Calculated properties

With SevenNet-0 (machine-learned potential), we obtain for ScHf₃C₂S₂ (P3m1) a volume per atom of 14.9 Å^3/atom.
With LDA, we obtain for Hf₄PtPd (P4/mmm) a volume per atom of 18.3 Å^3/atom.
With PBEsol, we obtain for Be2Mg2OTe3 (P-4m2) a wavenumber of the lowest-lying optical phonon at the Brillouin zone centre (negative if imaginary) of -496.8 cm⁻¹.
Calculations on Ga₂BAs₂Sb (Imm2) with r²SCAN-L yield a me* of 0.18 m₀.
Calculations on Ca4PBiBr2 (P2/m) with r²SCAN+SOC yield a hole effective mass (harmonic mean over directions) of 0.418 m₀.
With r2SCAN, we obtain for ZrNbAl₄ (F4̄3m) ((001) biaxial strain, ε = -0.5%) (remark: without LO-TO splitting) a highest Γ-point phonon frequency of 530 cm⁻¹.
Calculations on ZrInZn2 (P4/mmm) with HSE06 yield a calculated band gap of 0.00 eV.
With PET-OMAD-S (machine-learned potential), we obtain for ordered K₀.₅Rb₀.₅NaCdTe₂ (C222) a bulk modulus B of 17 GPa.
With r2SCAN, we obtain for CsHgInF₆ (P312) a me* of 0.75 m₀.
Calculations on TiAuIn (F-43m) (+3% biaxial strain in the (001) plane, other dimensions held) with r2SCAN yield an energy difference ΔE with respect to the unstrained lattice of 27.01 meV atom⁻¹ and an average in-plane stress (tensile positive) of 6.629 GPa.
With HSE06, we obtain for K₂CdBrCl₃ (Cm) a nearest-neighbor distance averaged over Br atoms of 2.860 Å and a nearest-neighbor distance averaged over Cl atoms of 2.615 Å.
With r2SCAN, we obtain for TiAu₄ (I4/m) (+2.4% (110) biaxial strain, out-of-plane dimension fixed) an average nearest-neighbour interatomic distance of 2.845 Å, a smallest first-neighbour distance of gold of 2.837 Å and a maximum first-shell Au–neighbour separation r_max of 3.137 Å.
With PBEsol, we obtain for Zr₂TiSi₆ (C222) a Debye characteristic temperature from elastic data of 618.5 K.
With PBEsol, we obtain for ordered Sn₀.₁₂₅Si₀.₈₇₅ (R3) (+4.5% (0001) biaxial strain, out-of-plane dimension fixed) an energy difference ΔE with respect to the unstrained lattice of 41.19 meV atom⁻¹ and an average in-plane stress (tensile positive) of 6.923 GPa.
With r2SCAN, we obtain for NbCrC₂ (P4/mmm) a volume per atom of 10.4 Å^3/atom.
With RS-DDH, we obtain for LaTe₂ (lanthanum ditelluride) (C2/m) a calculated lowest direct bandgap of 1.335 eV.
With HISS, we obtain for V₂HfWS₈ (Pmm2) a largest atomic spin magnetic moment of 1.335 Bohr magnetons.
With HSE06, we obtain for rock-salt indium nitride ((110) biaxial strain, ε = -1.6%) a calculated band gap of 1.18 eV. As measured, InN (phase not stated) has a band gap of 0.7 eV (298 K, low doping, approximate).
With PBEsol, we obtain for Zn3SeTeS (Cc) a bulk modulus B of 63 GPa.
With r2SCAN, we obtain for ZnLaPt₂Al₂ (P3̄m1) (cell parameters taken from MgLaPt₂Al₂) an average DOS within approximately ±0.2 eV of the Fermi level of 0.419 states/eV per atom.
With r2SCAN, we obtain for damiaoite (PtIn₂) (uniaxially strained by +2.25% along [110]) a wavenumber of the lowest-lying optical phonon at the Brillouin zone centre (negative if imaginary) of 129.3 cm⁻¹.
With PBEsol, we obtain for PNO (P3₂) a relative energy vs. the I212121 polymorph of 28.34 meV atom⁻¹.
With HSE06, we obtain for CsKCd₂SPo₂ (Cm) a mean interatomic distance between cesium and its 2 nearest neighbouring atoms of 3.486 Å and a mean interatomic distance between potassium and its 2 nearest neighbouring atoms of 3.129 Å.
Calculations on Ga7NSb6 (R3m) with r2SCAN yield an average DOS within approximately ±0.4 eV of the Fermi level of 0.110 states/eV per atom.